We ran PBE0@PBE on a free-standing 2D crystal of Sb2SeTe2 (uniaxially strained by -0.75% along a shortest lattice vector) and found that its calculated E_g is 1.67 eV.